Simulation summary

Calculations on rhombohedral ordered Cs$_{0.5}$Rb$_{0.125}$K$_{0.375}$F (#166) with r²SCAN yield an average Cs Bader charge of 0.88 e, an average Rb Bader charge of 0.88 e, an average K Bader charge of 0.88 e and an average F Bader charge of -0.88 e.

Calculations on monoclinic Al$_3$AcCaO$_7$ (#4) with r²SCAN yield an average Ca Bader charge of 1.65 e, an average Al Bader charge of 2.55 e, an average Ac Bader charge of 2.33 e and an average O Bader charge of -1.66 e.

With r²SCAN, we obtain for monoclinic Mg$_3$Cu$_2$Si$_4$O$_{14}$ (#15) an average Cu Bader charge of 1.37 e, an average Mg Bader charge of 1.78 e, an average Si Bader charge of 3.33 e and an average O Bader charge of -1.53 e.

Calculations on tetragonal Al$_4$CuRh$_3$La$_2$ (#115) with r²SCAN yield an average La Bader charge of 1.54 e, an average Rh Bader charge of -2.59 e, an average Cu Bader charge of -1.12 e and an average Al Bader charge of 1.45 e.

Calculations on Nb3Sb2Te5 (I-43m) with r²SCAN yield an average Nb Bader charge of 1.08 e, an average Sb Bader charge of -0.17 e and an average Te Bader charge of -0.58 e.

With r²SCAN, we obtain for La2Cu3Si (Fmmm) an average La Bader charge of 1.49 e, an average Cu Bader charge of -0.66 e and an average Si Bader charge of -1.00 e.

Calculations on BeInPO4 (Pna21) with r²SCAN yield an average Be Bader charge of 1.77 e, an average In Bader charge of 0.84 e, an average P Bader charge of 3.90 e and an average O Bader charge of -1.63 e.

Calculations on orthorhombic TaNpTlO$_6$ (#74) with r2SCAN+U yield an average Tl Bader charge of 0.87 e, an average Np Bader charge of 2.91 e, an average Ta Bader charge of 3.07 e and an average O Bader charge of -1.14 e.